Computed values

With DFT (PBEsol), we obtain for tetragonal HfCr4Zn3 (space group P4/mmm) (on the lattice of HfCr4Al3) an average nearest-neighbor distance of 2.632 Å and a mean radius of the first coordination shell around the zinc site of 2.770 Å.
With hybrid DFT (HSE06), we obtain for InSbF6 (space group R-3) (on the lattice of InAsF6) an average nearest-neighbor distance of 2.031 Å and an average distance from the Sb site to its 6 nearest neighbors of 1.898 Å.
Calculations on Al4N3P (space group R3m) (on the lattice of Ga4N3P) with DFT (r2SCAN) yield an average nearest-neighbor distance of 1.975 Å and a mean radius of the first coordination shell around the aluminum site of 1.994 Å.
Calculations on Ir4MgZnHf2 (space group I4/mmm) (on the lattice of Ir4MgZnAl2) with DFT (r2SCAN) yield an average nearest-neighbor distance of 2.610 Å and an average distance from the Hf site to its 8 nearest neighbors of 2.610 Å.
Calculations on trigonal ordered In0.625Ga0.25Al0.125N (space group P3m1) (+1.12% shear strain between [1-100] and [11-20]) with hybrid DFT (HSE06) yield an average nearest-neighbor distance of 2.018 Å, a minimum distance from Ga to its nearest neighbors of 1.925 Å and a d_max from Ga to its first coordination shell of 2.048 Å.
With hybrid DFT (HSE06), we obtain for rhombohedral NaAlS2 (space group R-3m) (on the lattice of AgAlS2) an average nearest-neighbor distance of 2.393 Å and an average distance from the Na site to its 2 nearest neighbors of 2.408 Å.
With DFT (r2SCAN), we obtain for hexagonal SrNiPdGe (space group P-6m2) (on the lattice of SrNiPdSi) an average nearest-neighbor distance of 2.612 Å and an average distance from the Ge site to its 6 nearest neighbors of 2.450 Å.
Calculations on hexagonal RbSrSb (space group P63/mmc) (on the lattice of KSrSb) with DFT (PBEsol) yield an average nearest-neighbor distance of 3.405 Å and an average distance from the Rb site to its 14 nearest neighbors of 3.744 Å.
Calculations on Nb2CS2 (space group R-3m) (+1.6% uniaxial strain along [11-20], other dimensions held) with r2SCAN+D3(BJ) yield an average nearest-neighbor distance of 2.333 Å, a minimum distance from Nb to its nearest neighbors of 2.230 Å and a d_max from Nb to its first coordination shell of 2.491 Å.
Calculations on trigonal RbTlHg2Sb2 (space group P-3m1) (on the lattice of CsTlHg2Sb2) with DFT (PBEsol) yield an average nearest-neighbor distance of 3.116 Å and an average distance from the Rb site to its 12 nearest neighbors of 3.970 Å.
Calculations on CsGaSe3 (space group Cc) (+1.5% shear strain between [100] and [010]) with hybrid DFT (HSE06) yield an average nearest-neighbor distance of 2.647 Å, a minimum distance from Cs to its nearest neighbors of 3.717 Å and a d_max from Cs to its first coordination shell of 4.050 Å.
With rev-vdW-DF2, we obtain for rhombohedral Sb4Se3 (space group R-3m) (+3% biaxial strain in the (0001) plane, other dimensions held) an average nearest-neighbor distance of 2.924 Å, a minimum distance from Sb to its nearest neighbors of 2.883 Å and a d_max from Sb to its first coordination shell of 3.059 Å.
With hybrid DFT (HSE06), we obtain for hexagonal ZnTe (space group P6422) (-3% biaxial strain in the (10-10) plane, other dimensions held) an average nearest-neighbor distance of 2.637 Å, a minimum distance from Zn to its nearest neighbors of 2.631 Å and a d_max from Zn to its first coordination shell of 2.652 Å.
With DFT (r2SCAN), we obtain for CuInSbSe4 (space group Imma) (on the lattice of CuInSbS4) an average nearest-neighbor distance of 2.381 Å and a mean radius of the first coordination shell around the selenium site of 2.276 Å.
With hybrid DFT (HSE06), we obtain for orthorhombic ordered Mg0.25Hg0.5Zn0.25Te (space group Pmm2) (-3% uniaxial strain along [001], other dimensions held) an average nearest-neighbor distance of 2.712 Å, a minimum distance from Te to its nearest neighbors of 2.640 Å and a d_max from Te to its first coordination shell of 2.815 Å.
With hybrid DFT (HSE06), we obtain for orthorhombic YbI2 (space group Pnnm) (+3.6% shear strain between [001] and [100]) an average nearest-neighbor distance of 3.102 Å, a minimum distance from I to its nearest neighbors of 3.102 Å and a d_max from I to its first coordination shell of 3.151 Å.